Computed values

SCAN predicts that K₄Au₄Se₇S (Imm2) (remark: doubtful: it includes the strain energy of another functional's geometry) has a heat of formation of -0.74 eV atom⁻¹. hybrid DFT (HSE06) gives Pt₂ZnGa₂ (P3̄m1) a heat of formation of -0.72 eV atom⁻¹. PET-OMat-S (machine-learned potential) gives Zr₄Pd₂Bi₃Sb₃ (Fmm2) a heat of formation of -0.44 eV atom⁻¹. rSCAN predicts that Ca3TaN3 (Cmcm) (remark: doubtful: it includes the strain energy of another functional's geometry) has a heat of formation of -1.28 eV atom⁻¹. hybrid DFT (HSE06) predicts that Ag₂In₃Sn₂ (C2/m) (remark: doubtful: it includes the strain energy of another functional's geometry) has a heat of formation of 0.08 eV atom⁻¹. DFT-PBEsol predicts that CoSn₄ (Ccce) has a heat of formation of -0.11 eV atom⁻¹. DFT-PBEsol predicts that Sr₂MgSb₂ (Cmc2₁) has a heat of formation of -0.93 eV atom⁻¹. r2SCAN+D3(BJ) predicts that K₄InBr₂Cl₃ (C2/m) (remark: doubtful: it includes the strain energy of another functional's geometry) has a heat of formation of -1.95 eV atom⁻¹. DFT-PBEsol gives Cu₂AgInTiSe₄ (P4̄2m) a heat of formation of -0.43 eV atom⁻¹. DFT (r2SCAN) predicts that LiRuO₃ (C2/m) has a heat of formation of -1.37 eV atom⁻¹. DFT-PBEsol predicts that ScMnRuSi₂ (I4̄m2) has a heat of formation of -0.71 eV atom⁻¹. SevenNet-0 (machine-learned potential) predicts that Zr₄AsSe₃S₂ (C2/m) has a heat of formation of -1.37 eV atom⁻¹. r2SCAN+D3(BJ) gives Mg₄IrRh₃ (R3̄m) (remark: doubtful: it includes the strain energy of another functional's geometry) a heat of formation of -0.44 eV atom⁻¹. DFT-PBEsol gives In₂Al₂AsSb₃ (P1) a heat of formation of -0.12 eV atom⁻¹. BLYP predicts that MoW₃Pt₄ (Fmm2) (remark: doubtful: it includes the strain energy of another functional's geometry) has a heat of formation of -0.19 eV atom⁻¹. TM predicts that Ga₂GeO₅ (Cmcm) (remark: doubtful: it includes the strain energy of another functional's geometry) has a heat of formation of -1.85 eV atom⁻¹. DFT-PBEsol predicts that TaGeSb (P4/nmm) has a heat of formation of -0.26 eV atom⁻¹. DFT-PBEsol gives TaRh₃ (R3̄m) a heat of formation of -0.61 eV atom⁻¹. DFT (r2SCAN) predicts that Sr2GaSbP (P21/m) has a heat of formation of -0.98 eV atom⁻¹. r2SCAN-L predicts that Al₄TeS₃ (Pm3̄m) has a heat of formation of -0.38 eV atom⁻¹. DFT (r2SCAN) gives Ba₃Zn₂P₄ (C2/m) a heat of formation of -1.01 eV atom⁻¹. MACE-MPA-0 (machine-learned potential) gives RbNiInCl6 (P312) a heat of formation of -1.29 eV atom⁻¹. AM05 gives a free-standing 2D crystal of Pt₃S₂Te₄ (remark: doubtful: it includes the strain energy of another functional's geometry) a heat of formation of -0.22 eV atom⁻¹. rVV10 gives CuNb2Se6 (C2/m) a heat of formation of -0.55 eV atom⁻¹.